crystal & space group & case & functional & remark & base-10 logarithm of the solid solubility of iodine at 100 °C in atoms per matrix atom & base-10 logarithm of the solid solubility of iodine at 400 °C in atoms per matrix atom & base-10 logarithm of the solid solubility of iodine at 800 °C in atoms per matrix atom \\
\hline
ruthenium monoaluminide & Pm-3m & interstitial I, I takes a site of Al and pushes that atom out, under 1 bar each of HI and H2, if no compound forms & PBEsol on rescaled r²SCAN geometries & not checked against measurements; the lowest interstitial has a host atom off its site, which may take a high barrier to reach; the small cell strains the interstitial, raising its energy & -111.5 & -64.0 & -41.9 \\